First-principles data

Calculations on a neutral indium antisite on the zinc site in hexagonal Hf₄ZnInN₂ in P6̄m2 (32-atom host supercell) with r2SCAN yield an electronic density of states near the Fermi level (within about 0.4 eV) of 0.309 states/eV per atom. With r2SCAN+SOC, we obtain for cubic HfAg₃S₄ in P4̄3m an electronic density of states near the Fermi level (within about 0.4 eV) of 0.683 states/eV per atom. Calculations on a neutral rhodium vacancy defect in hexagonal Cr₂RhN in P6̄m2 (36-atom host supercell) with r2SCAN+rVV10 yield an electronic density of states near the Fermi level (within about 0.4 eV) of 0.915 states/eV per atom. Calculations on a selenium-for-tellurium substitution (site 2 of 2) in rhombohedral La₈Ge₃AsTe₄ in R3̄m (site fraction 1/8) with LDA yield an electronic density of states near the Fermi level (within about 0.4 eV) of 0.271 states/eV per atom. With BLYP, we obtain for a neutral Ca vacancy (6-fold site) in Ca2RhGeSn in C2/m (30-atom cell) an electronic density of states near the Fermi level (within about 0.4 eV) of 0.508 states/eV per atom. With r2SCAN+D3(BJ)-ATM, we obtain for orthorhombic Ca₄Pt₈Al₅GaSi₂ in Cmm2 (dopants far apart) an electronic density of states near the Fermi level (within about 0.4 eV) of 0.435 states/eV per atom and a pair interaction energy (negative = attractive) of 0.002 eV. Calculations on a neutral hafnium antisite on the barium site in cubic Ba₂HfFeO₆ in Fm3̄m (30-atom host supercell) with r2SCAN yield an electronic density of states near the Fermi level (within about 0.4 eV) of 0.073 states/eV per atom, a spin polarization around the Fermi energy of 98.92 %, a total magnetic moment per cell of 14 μB and a maximum local spin moment of 4.001 μB. Calculations on a neutral nitrogen vacancy defect (next to 2 Hf and 4 Ti) in monoclinic HfTi₄C₂N₃ in C2/m (30-atom host supercell) with HISS yield an electronic density of states near the Fermi level (within about 0.4 eV) of 0.236 states/eV per atom.